Computed values

O3-NaTiO2
functional: PBEsol
electronic DOS in a window of about ±0.2 eV centered on the Fermi energy: 0.479 states/eV per atom
average vF: 3.237 10⁵ m/s
Voigt–Reuss–Hill shear modulus: 87.97 GPa
Young's modulus (Voigt–Reuss–Hill average): 216.7 GPa
stiffness matrix element C11: 291.1 GPa
stiffness matrix element C12: 76.75 GPa

orthorhombic Al1 B1 V1 in #63, in the unit cell of MoAlB
functional: LDA
electronic DOS in a window of about ±0.2 eV centered on the Fermi energy: 0.586 states/eV per atom

tetragonal zirconium monosulfide (ZrS) in #129
functional: PBE
electronic DOS in a window of about ±0.2 eV centered on the Fermi energy: 0.633 states/eV per atom
average vF: 5.163 10⁵ m/s

C15 TaV2, at a pressure of 4 GPa
functional: PBE
electronic DOS in a window of about ±0.2 eV centered on the Fermi energy: 1.340 states/eV per atom

hexagonal Au1 Ge1 Lu1 in #186, (0001) plane strained biaxially by +3%
functional: r2SCAN
electronic DOS in a window of about ±0.2 eV centered on the Fermi energy: 0.119 states/eV per atom
strain energy: 25.50 meV atom⁻¹
mean biaxial stress (tension positive): 6.486 GPa

cubic Ba1 Zn1 in #221, in the unit cell of BaHg
functional: LDA
electronic DOS in a window of about ±0.2 eV centered on the Fermi energy: 0.759 states/eV per atom
average vF: 6.204 10⁵ m/s

tetragonal Mo1 Nb1 Ta1 in #107, in the unit cell of NbWMo
functional: PBEsol
electronic DOS in a window of about ±0.2 eV centered on the Fermi energy: 0.823 states/eV per atom
average vF: 5.645 10⁵ m/s
ħω_p (directional average): 7.715 eV
unscreened plasma energy in the basal plane: 8.137 eV
intraband plasma frequency ωp (E ∥ c): 6.794 eV
directionally averaged resistivity–mean free path product: 5.938 10⁻¹⁶ Ω m²

rhombohedral dibarium nitride (Ba2N) in #166, (0001) plane strained biaxially by -1.2%
functional: PBE
electronic DOS in a window of about ±0.2 eV centered on the Fermi energy: 0.636 states/eV per atom
average vF: 2.793 10⁵ m/s

TaZrC2 in I41/amd
functional: r2SCAN
electronic DOS in a window of about ±0.2 eV centered on the Fermi energy: 0.264 states/eV per atom

trigonal C2 Hf2 N1 Nb1 in #156
functional: PBEsol
electronic DOS in a window of about ±0.2 eV centered on the Fermi energy: 0.268 states/eV per atom
Voigt–Reuss–Hill shear modulus: 192.3 GPa
Young's modulus (Voigt–Reuss–Hill average): 468.2 GPa
stiffness matrix element C11: 522.3 GPa
stiffness matrix element C12: 138.9 GPa
stiffness matrix element C13: 167.3 GPa

V in Im-3m, +1% biaxial strain in the (001) plane, other dimensions held
functional: r2SCAN
electronic DOS in a window of about ±0.2 eV centered on the Fermi energy: 1.700 states/eV per atom
average vF: 4.044 10⁵ m/s
ħω_p (directional average): 8.020 eV
unscreened plasma energy in the basal plane: 7.994 eV
intraband plasma frequency ωp (E ∥ c): 8.072 eV
directionally averaged resistivity–mean free path product: 3.612 10⁻¹⁶ Ω m²
experimental value: unstrained V (Im-3m): plasma energy 4.92 eV (from infrared Drude fit, optical)

NaCl-type lanthanum phosphide
functional: rev-vdW-DF2
remark: doubtful
electronic DOS in a window of about ±0.2 eV centered on the Fermi energy: 0.110 states/eV per atom